Calculated properties

Ag<sub>2</sub>CdSiSeTe<sub>3</sub> in #39, Cm configuration, 42% heteroatomic pairs by PET-OMAD-S (machine-learned potential) → bulk elastic modulus 47 GPa
CoPt<sub>3</sub> in #65 by LDA → bulk elastic modulus 289 GPa
Sr<sub>4</sub>Zr<sub>3</sub>O<sub>10</sub> in #139, +3% [100] uniaxial strain, lateral dimensions fixed by rigid-ion Morse (force field) → E<sub>strained</sub> − E<sub>unstrained</sub> 13.07 meV atom⁻¹, uniaxial stress (+ tensile, − compressive) 8.737 GPa
ordered W<sub>0.75</sub>Mo<sub>0.25</sub>O<sub>3</sub> in #107, +2.4% [100] uniaxial strain, lateral dimensions fixed by TASK → strong-absorption onset (α = 10 μm⁻¹) 2.317 eV, reflectivity at 589 nm 23.57 %, refractive index n (λ = 589 nm) 2.858, refractive index n (λ = 193 nm) 1.320, optical constant k at λ = 193 nm 1.132
Ca5P8 in C2/m, +2% biaxial strain in the (001) plane by PBEsol → electron effective mass m* 0.49 m_0
Ta<sub>3</sub>Nb<sub>4</sub>Ru<sub>6</sub> in #166 by PET-OMat-S (machine-learned potential) → elastic constant C<sub>44</sub> 52.34 GPa, VRH Poisson's ratio 0.358, polycrystalline longitudinal elastic wave velocity v<sub>l</sub> 5.174 km s⁻¹, transverse wave speed c<sub>T</sub> in a polycrystalline solid 2.436 km s⁻¹, Debye temperature from elastic constants 321.0 K
KNbS3 in Amm2 by PBEsol → lowest Γ-point phonon frequency excluding acoustic modes (imaginary reported as negative) 79.52 cm-1
C2HgN2O2 in Cmce by r2SCAN+D3(BJ) → average volume per atom 15 Å³ per atom
ordered Sr<sub>0.5</sub>Ca<sub>0.5</sub>Ni<sub>2</sub>F<sub>6</sub> in #12, (001) plane strained biaxially by +1% by HSE06 → net magnetization 0.4 μB per atom
TaW<sub>8</sub> in #139 by EAM (force field) → elastic constant C<sub>44</sub> 150.7 GPa, VRH Poisson's ratio 0.288, polycrystalline longitudinal elastic wave velocity v<sub>l</sub> 5.060 km s⁻¹, transverse wave speed c<sub>T</sub> in a polycrystalline solid 2.763 km s⁻¹, Debye temperature from elastic constants 363.8 K
Na<sub>2</sub>AgCoCl<sub>6</sub> in #164 by PBEsol → average volume per atom 25 Å³ per atom
HfTi<sub>2</sub>Si<sub>3</sub> in #15 by PET-OMat-S (machine-learned potential) (remark: without LO-TO splitting) → highest Γ-point phonon frequency 450 cm-1